First-principles data

Task: estimate the r2SCAN+rVV10 result for a nanosheet of InSiS$_3$ (C2/m) (2-layer slab).
Answer: directional harmonic mean hole mass ⟨1/m$_h$*⟩⁻¹ 0.868 m_0